BaSrZnAs2 (space group P3m1) by DFT (PBEsol) (remark: doubtful) → density of electronic states g(E) within roughly 0.2 eV on either side of the Fermi level 0.174 states/eV per atom
W3NbS4Se4 (space group R3m), nanosheet, 2 layers by DFT (LDA) → density of electronic states g(E) within roughly 0.2 eV on either side of the Fermi level 0.385 states/eV per atom
WSiGe (space group Cmmm), (010) face, 15.9 Å film by DFT (PBE) → density of electronic states g(E) within roughly 0.2 eV on either side of the Fermi level 0.358 states/eV per atom
MoTaCN (space group P3m1), (11-20) face, 4.4 Å film by DFT (PBEsol) → density of electronic states g(E) within roughly 0.2 eV on either side of the Fermi level 0.437 states/eV per atom
α-MoGe2, (100) face, 12.6 Å film by DFT (PBE) → density of electronic states g(E) within roughly 0.2 eV on either side of the Fermi level 0.471 states/eV per atom
ferrite (Fe), (001) face, 12.7 Å film by DFT (PBE) → density of electronic states g(E) within roughly 0.2 eV on either side of the Fermi level 1.152 states/eV per atom, spin polarization ratio near the Fermi energy -1.25 %, highest spin magnetic moment among all atomic sites 2.916 μB
CdI2-type FeBr2 (space group P-3m1) by r2SCAN+rVV10 → density of electronic states g(E) within roughly 0.2 eV on either side of the Fermi level 0.820 states/eV per atom, mean carrier speed at the Fermi energy 1.583 10⁵ m/s, spin polarization ratio near the Fermi energy -100 %, highest spin magnetic moment among all atomic sites 3.573 μB [lab value: ordered moment = 4.2 μB (for Fe, 4.2 K)]
CrNbS2Se2 (space group P2/m), sheet, 2 layers by rev-vdW-DF2 → density of electronic states g(E) within roughly 0.2 eV on either side of the Fermi level 0.443 states/eV per atom, spin polarization ratio near the Fermi energy 17.57 %, highest spin magnetic moment among all atomic sites 2.397 μB
VWO4 (space group Cmmm), (010) face, 6.9 Å film by DFT (PBE) → density of electronic states g(E) within roughly 0.2 eV on either side of the Fermi level 0.520 states/eV per atom, spin polarization ratio near the Fermi energy 32.07 %, highest spin magnetic moment among all atomic sites 1.312 μB
CdMn2Si (space group P4/mmm), (110) face, 3.9 Å film by DFT (LDA) → density of electronic states g(E) within roughly 0.2 eV on either side of the Fermi level 0.811 states/eV per atom, spin polarization ratio near the Fermi energy -44.18 %, highest spin magnetic moment among all atomic sites 3.401 μB
Ag2In3 (space group P-3m1) by r2SCAN+D4 → density of electronic states g(E) within roughly 0.2 eV on either side of the Fermi level 0.377 states/eV per atom
HfN (space group P63/mmc) by DFT (PBE) → density of electronic states g(E) within roughly 0.2 eV on either side of the Fermi level 0.263 states/eV per atom
NiMnSeTe (space group P3m1), (11-20) face, 7.8 Å film by DFT (r2SCAN) (remark: doubtful) → density of electronic states g(E) within roughly 0.2 eV on either side of the Fermi level 0.328 states/eV per atom, spin polarization ratio near the Fermi energy 69.24 %, highest spin magnetic moment among all atomic sites 4.144 μB
SnCu, (10-10) film, about 7 Å thick, with Bi for the outermost Sn by MS2 (remark: doubtful) → density of electronic states g(E) within roughly 0.2 eV on either side of the Fermi level 0.279 states/eV per atom
FeB-type HfSi, (100) face, 3.4 Å film by RPBE → density of electronic states g(E) within roughly 0.2 eV on either side of the Fermi level 0.794 states/eV per atom
Al5Mo (space group P6322), (10-10) face, 8.5 Å film by DFT (r2SCAN) → density of electronic states g(E) within roughly 0.2 eV on either side of the Fermi level 0.496 states/eV per atom
AlZnIr4B4 (space group C2/m), (110) face, 11.3 Å film by DFT (r2SCAN) → density of electronic states g(E) within roughly 0.2 eV on either side of the Fermi level 0.444 states/eV per atom
Al3Cu2, thin film exposing the (0001) face, about 10 Å thick, with Ta for the outermost Al by DFT (PBEsol) (remark: doubtful) → density of electronic states g(E) within roughly 0.2 eV on either side of the Fermi level 0.708 states/eV per atom
ordered W0.5Mo0.5Ge, thin film exposing the (10-10) face, about 8 Å thick, with Si for the outermost Ge by DFT (PBE) → density of electronic states g(E) within roughly 0.2 eV on either side of the Fermi level 0.704 states/eV per atom
In (space group I4/mmm), (101) surface, 8.1 Å film by DFT (PBE) (remark: doubtful) → density of electronic states g(E) within roughly 0.2 eV on either side of the Fermi level 0.597 states/eV per atom
SnZrSe4 (space group P2/m) by optB88-vdW → density of electronic states g(E) within roughly 0.2 eV on either side of the Fermi level 0.242 states/eV per atom
tetragonal Fe2As (space group P4/nmm) by DFT (PBE) → density of electronic states g(E) within roughly 0.2 eV on either side of the Fermi level 0.921 states/eV per atom, spin polarization ratio near the Fermi energy -71.22 %, highest spin magnetic moment among all atomic sites 2.499 μB [lab value: ordered moment = 2.05 μB (Cu2Sb type, for Fe, site M(II))]
ordered W0.5Mo0.5Si2 (space group Cmme), (110) face, 5.9 Å film by WC → density of electronic states g(E) within roughly 0.2 eV on either side of the Fermi level 0.446 states/eV per atom
AuIn4 (space group C2/m), (100) surface, 9.2 Å film by r2SCAN+rVV10 → density of electronic states g(E) within roughly 0.2 eV on either side of the Fermi level 0.407 states/eV per atom